{"formula": "Ba3SeS2", "sg": "Immm, orthorhombic", "case": "at 300 K", "xc": "r2SCAN+rVV10", "percentage ratio of third-order to harmonic forces under classical thermal sampling": 19, "four-phonon scattering as a percentage of all scattering of heat-carrying phonons": 8, "coherence contribution to lattice thermal conductivity in percent": 2}
{"formula": "Sr2PtSbO6", "sg": "C2/m", "case": "at 300 K", "xc": "DFT (r2SCAN)", "percentage ratio of third-order to harmonic forces under classical thermal sampling": 16, "four-phonon scattering as a percentage of all scattering of heat-carrying phonons": 13, "coherence contribution to lattice thermal conductivity in percent": 5}
{"formula": "GdGaO3", "sg": "Pnma", "case": "at 600 K", "xc": "DFT (r2SCAN)", "percentage ratio of third-order to harmonic forces under classical thermal sampling": 20, "four-phonon scattering as a percentage of all scattering of heat-carrying phonons": 10, "coherence contribution to lattice thermal conductivity in percent": 20}
{"formula": "Mg4Se3S", "sg": "Pmn2_1, orthorhombic", "case": "at 300 K", "xc": "r2SCAN+rVV10", "percentage ratio of third-order to harmonic forces under classical thermal sampling": 21, "four-phonon scattering as a percentage of all scattering of heat-carrying phonons": 12, "coherence contribution to lattice thermal conductivity in percent": 1}